First-principles data

With r2SCAN0, we obtain for pyrite-type MgTe2 (Pa-3) a formation energy of -0.8 eV per atom.

Calculations on orthorhombic MgTeO3 (Pbca) with r2SCAN meta-GGA yield a formation energy of -1.9 eV per atom.

With r2SCAN meta-GGA, we obtain for monoclinic Ag2ZnSiSe4 (Pc) a formation energy of -0.5 eV per atom.

Calculations on cubic Lu3Ni6Al2 (Im-3m) with r2SCAN meta-GGA yield a formation energy of -0.6 eV per atom.